DFT results

* SnAu2Y2 in P42/mnm: r²SCAN density of states within about 0.4 eV of the Fermi level 0.426 states/eV per atom
* Sc3AlO6 in Cmc21, N substituting for O (site 2 of 4), 1 in 24: AM05 (remark: doubtful: it includes the strain energy of another functional's geometry) substitution energy 5.2 eV
* CoPd in P-3m1: r²SCAN net moment 1.1 μB per atom [experiment: CoPd (phase not stated): saturation moment per atom 1.16 μB]
* SrLaPt2As2 in P-3m1, (11-20) surface, 8.6 Å film: AM05 work function 3.7 eV